Simulation summary

With transition-state theory on HSE06-D3(BJ)//r2SCAN+rVV10, we obtain for bis(cyclopentadienyl)ruthenium adsorbed on a full inhibitor layer of bis(dimethylamino)dimethylsilane (bound by SiMe2(NMe2)2 + H* → SiC4H12N* + C2H7N; 2.1 per nm²), less one molecule per cell, on a-SiO2 slab with 4.1 surface OH per nm² (supercell area 1.45 nm², p_gas = 10 Pa) (remark: not checked against measurements; one patch of a glass that a learned potential made; the reference layer relaxed to a lower form; the slab has a lower form; with estimated vibrations) a log10 of the equilibrium fractional coverage by the intact molecule at 250 °C, ignoring reactions of -5.5.
With transition-state theory on rev-vdW-DF2//r2SCAN+rVV10, we obtain for bis(tert-butylimido)bis(dimethylamido)molybdenum adsorbed on a full inhibitor layer of butanal (bound by butanal → C4H7O* + ½ H2; 4.0 per nm²), less one molecule per cell, on bare W(110) (1.48 nm² cell, gas at 10 Pa) (remark: not checked against measurements; with estimated vibrations) a log10 of the equilibrium fractional coverage by the intact molecule at 250 °C, ignoring reactions of -8.2.